DFT results

compound & symmetry & system & method & remark & result \\
\hline
Ca6HfS8 & Fm-3m & - & AK13 & - & direction-averaged optical dielectric constant 4.101; n$_{avg}$ (long-wavelength limit, mean over directions) 2.025; birefringence (n$_{e}$ − n$_{o}$) 0.000 \\
Pb$_{3}$SrTa$_{2}$O$_{9}$ & P6$_{3}$/m & - & DFT-PBEsol & - & direction-averaged optical dielectric constant 5.291; n$_{avg}$ (long-wavelength limit, mean over directions) 2.300; birefringence (n$_{e}$ − n$_{o}$) -0.417 \\
LaAuSe$_{2}$ & C2/m & -1% biaxial strain in the (001) plane & DFT-PBEsol & doubtful & direction-averaged optical dielectric constant 9.126; n$_{avg}$ (long-wavelength limit, mean over directions) 3.021 \\
In$_{3}$Al$_{2}$P$_{5}$ & I-4m2 & - & DFT-PBEsol & doubtful & direction-averaged optical dielectric constant 9.959; n$_{avg}$ (long-wavelength limit, mean over directions) 3.156 \\
CsRb$_{2}$RhF$_{6}$ & R-3 & - & DFT (LDA) & - & direction-averaged optical dielectric constant 2.539; n$_{avg}$ (long-wavelength limit, mean over directions) 1.594; birefringence (n$_{e}$ − n$_{o}$) 0.003 \\
CsRbK$_{2}$Au$_{2}$Sb$_{2}$ & Pm & - & DFT-r2SCAN & - & direction-averaged optical dielectric constant 6.572; n$_{avg}$ (long-wavelength limit, mean over directions) 2.564 \\
Ba4CuAuO4Cl2 & C2/m & - & DFT-PBEsol & - & direction-averaged optical dielectric constant 3.817; n$_{avg}$ (long-wavelength limit, mean over directions) 1.954 \\
Ca2SbF & Pmmn & - & DFT-PBEsol & doubtful: two programs disagree under PBEsol & direction-averaged optical dielectric constant 8.017; n$_{avg}$ (long-wavelength limit, mean over directions) 2.831 \\
Ga$_{2}$SSe$_{2}$ & I4$_{1}$md & - & r²SCAN+D4 & - & direction-averaged optical dielectric constant 5.129; n$_{avg}$ (long-wavelength limit, mean over directions) 2.265; birefringence (n$_{e}$ − n$_{o}$) -0.044 \\
BaSrSc$_{4}$S$_{4}$Se$_{4}$ & C222 & - & DFT-PBEsol & - & direction-averaged optical dielectric constant 5.991; n$_{avg}$ (long-wavelength limit, mean over directions) 2.448 \\
BaZrN$_{2}$O$_{8}$ & P-3m1 & - & HLE16 & - & direction-averaged optical dielectric constant 3.225; n$_{avg}$ (long-wavelength limit, mean over directions) 1.796; birefringence (n$_{e}$ − n$_{o}$) -0.077 \\
BaCa$_{2}$SeO$_{6}$ & R-3 & - & DFT-PBEsol & - & direction-averaged optical dielectric constant 3.897; n$_{avg}$ (long-wavelength limit, mean over directions) 1.974; birefringence (n$_{e}$ − n$_{o}$) -0.016 \\
Cu$_{3}$NbSeTe$_{3}$ & R3m & - & PBEsol+U & - & direction-averaged optical dielectric constant 8.706; n$_{avg}$ (long-wavelength limit, mean over directions) 2.951 \\
SrCaAuP & F-43m & - & DFT-PBEsol & doubtful & direction-averaged optical dielectric constant 28.42; n$_{avg}$ (long-wavelength limit, mean over directions) 5.331 \\
CuInSO & C2/m & - & DFT-PBEsol & doubtful & direction-averaged optical dielectric constant 6.925; n$_{avg}$ (long-wavelength limit, mean over directions) 2.632 \\
Cs$_{2}$Rb$_{2}$TlBr$_{5}$ & C2 & - & DFT-PBEsol & - & direction-averaged optical dielectric constant 2.986; n$_{avg}$ (long-wavelength limit, mean over directions) 1.728 \\